First-principles data

elementary step CH₂NH* + * → CHNH* + H* on Mo₅Si₃(110) with Si termination by optB88-vdW//rev-vdW-DF2 (remark: the same calculation in rev-vdW-DF2 missed its lab check) -> activation barrier from the adsorbed reactant 1.21 eV, energy of the transition state relative to the gas-phase reactant -1.02 eV
decomposition of adsorbed SiIN(C(CH₃)(NCH₃))(CH₃) to adsorbed N,N'-dimethylacetamidinate and adsorbed SiI over Si-terminated NiSi₂(111), Me-amd: N,N'-dimethylacetamidinate by rev-vdW-DF2 (remark: this method missed its lab check; a lower path, on which other bonds change too, may exist) -> activation barrier from the adsorbed reactant 0.87 eV
reaction C2* → 2 C* on Si-terminated ZrSi2(021) (axes c < a < b) by optB88-vdW//rev-vdW-DF2 (remark: the same calculation in rev-vdW-DF2 missed its lab check; a much lower path may exist) -> activation barrier from the adsorbed reactant 2.17 eV
scission of surface-bound CH₃C into surface-bound CH₃ and a carbon adatom on the Al/Co termination of CoAl(110) by optB88-vdW//rev-vdW-DF2 (remark: the same calculation in rev-vdW-DF2 missed its lab check) -> activation barrier from the adsorbed reactant 1.63 eV
decomposition of adsorbed RhCl(CO)₂ to adsorbed RhCl(CO) and adsorbed CO on Rh(111) with 6.0 preadsorbed Cl atoms per nm², 1.01 nm² cell by rev-vdW-DF2 (remark: this method missed its lab check on clean surfaces' barriers; an adsorbed state may be short-lived) -> activation barrier from the adsorbed reactant 0.50 eV
the reaction CH2CO* → CHCO* + H* on Ru(10-11) by rev-vdW-DF2 (remark: this method missed its lab check) -> activation barrier from the adsorbed reactant 0.52 eV, energy of the transition state relative to the gas-phase reactant -2.06 eV
reaction Me-amd* → CH3CNCH3* + CH3N* on Al-terminated RuAl(100), Me-amd: N,N'-dimethylacetamidinate by optB88-vdW//rev-vdW-DF2 (remark: the same calculation in rev-vdW-DF2 missed its lab check) -> activation barrier from the adsorbed reactant 1.10 eV
surface reaction cyclo[CH₂CH₂CH₂CH₂CH₂CH](ads) → cyclo[CH₂CH₂CH₂CH₂CHCH](ads) + H(ads) on Ir(111) by optB88-vdW//rev-vdW-DF2 (remark: the same calculation in rev-vdW-DF2 missed its lab check) -> activation barrier from the adsorbed reactant 0.68 eV
elementary step CH₃CH₂CH* + * → CH₃CH₂C* + H* on Al₃Ta(110) with Al termination by optB88-vdW//rev-vdW-DF2 (remark: the same calculation in rev-vdW-DF2 missed its lab check) -> activation barrier from the adsorbed reactant 0.92 eV
PtF₅* dissociation to PtF₄* + F* on Si-terminated PtSi(011) (cell axes ordered b < a < c) by optB88-vdW//rev-vdW-DF2 (remark: the same calculation in rev-vdW-DF2 missed its lab check; the path may rise further; only an estimate, as no saddle converged; further bonds break past the saddle; the top lies below the separated reactants or products) -> activation barrier from the adsorbed reactant -0.03 eV
SiH₃I* → SiH₂I* + H* on C49 TiSi₂(021) (Si-terminated, a < c < b setting) by RPBE//rev-vdW-DF2 (remark: it probably has a faster way to split; further bonds break past the saddle; the reactant is unbound in this method, so this means little) -> activation barrier from the adsorbed reactant 0.03 eV
surface reaction cyclo[CCHCHCHCH](ads) → cyclo[CCCHCHCH](ads) + H(ads) on Mo(111) by r²SCAN+rVV10//rev-vdW-DF2 (remark: the same calculation in rev-vdW-DF2 missed its lab check) -> activation barrier from the adsorbed reactant 0.35 eV
the reaction AlFI* → AlI* + F* on Al-terminated Al3Ti(110) by optB88-vdW//rev-vdW-DF2 (remark: the same calculation in rev-vdW-DF2 missed its lab check) -> activation barrier from the adsorbed reactant 0.57 eV
CH₂CHNH₂* → CH₂CHNH* + H* on Al/Ni-terminated NiAl(110) by RPBE//rev-vdW-DF2 -> activation barrier from the adsorbed reactant 0.97 eV, energy of the transition state relative to the gas-phase reactant 1.01 eV
surface reaction MoCl₅_ad → MoCl₄_ad + Cl_ad on Si-terminated MoSi₂(112) (tetragonal phase) in the presence of 7.3 coadsorbed H per nm², 1.24 nm² cell by optB88-vdW//rev-vdW-DF2 (remark: the same calculation in rev-vdW-DF2 missed its lab check on clean surfaces' barriers; the layer rearranges into a higher form than its reference, and a lower one may exist; it may split as it lands; the surface itself rearranges) -> activation barrier from the adsorbed reactant 0.51 eV
splitting of chemisorbed SiH₂ into adsorbed SiH and a hydrogen adatom on Si-terminated WSi₂(112) with the tetragonal structure by RPBE//rev-vdW-DF2 (remark: the barrier may be too low, as DFT didn't follow the whole path) -> activation barrier from the adsorbed reactant 0.63 eV
the reaction SiCl2I2* → SiClI2* + Cl* on Si-terminated IrSi(011) (axes b < a < c) by optB88-vdW//rev-vdW-DF2 (remark: the same calculation in rev-vdW-DF2 missed its lab check; only an estimate, as no saddle converged) -> activation barrier from the adsorbed reactant 0.55 eV, energy of the transition state relative to the gas-phase reactant -0.32 eV
elementary step SiH₂* + * → SiH* + H* on Mo₃Si(110) with Si termination by RPBE//rev-vdW-DF2 (remark: the top lies below the separated reactants or products) -> activation barrier from the adsorbed reactant 0.18 eV
C₂H₅* dissociation into CH₃* and CH₂* on the Al/Sc-terminated Al₃Sc(111) surface by optB88-vdW//rev-vdW-DF2 (remark: the same calculation in rev-vdW-DF2 missed its lab check) -> activation barrier from the adsorbed reactant 1.76 eV
NHN(ad) → NH(ad) + N(ad) on β-Mo₂N(001) (Mo/N-terminated) by RPBE//rev-vdW-DF2 -> activation barrier from the adsorbed reactant 1.05 eV
reaction Co(Me-amd)2* → Co(CH3NC(CH3)NCH2)(Me-amd)* + H* on Co/Si-terminated CoSi(100), Me-amd: N,N'-dimethylacetamidinate by RPBE//rev-vdW-DF2 (remark: the barrier may be too low, as DFT didn't follow the whole path) -> activation barrier from the adsorbed reactant 1.04 eV, energy of the transition state relative to the gas-phase reactant -1.39 eV
cyclo[CH(SiCl₂)CHCHCHCH]* → C5H5* + SiCl₂* on the Si-terminated (011) surface of MnP-type RhSi (b < a < c) by optB88-vdW//rev-vdW-DF2 (remark: the same calculation in rev-vdW-DF2 missed its lab check) -> activation barrier from the adsorbed reactant 0.94 eV
SiClOCH(CH₂N(CH₃)₂)(CH₃)* → SiOCH(CH₂N(CH₃)₂)(CH₃)* + Cl* on the Ni-terminated δ-Ni₂Si(100) surface (b < a < c) by optB88-vdW//rev-vdW-DF2 (remark: the same calculation in rev-vdW-DF2 missed its lab check; the barrier may be far too high, as the path may not begin at the reactant's lowest pose) -> activation barrier from the adsorbed reactant 0.54 eV
CH₃CNCH₂* → CH₂CNCH₂* + H* on Al/Rh-terminated RhAl(110) by optB88-vdW//rev-vdW-DF2 (remark: the same calculation in rev-vdW-DF2 missed its lab check) -> activation barrier from the adsorbed reactant 0.70 eV
HCOO* → CO₂* + H* on Co(0001) by optB88-vdW//rev-vdW-DF2 (remark: the same calculation in rev-vdW-DF2 missed its lab check) -> activation barrier from the adsorbed reactant 1.00 eV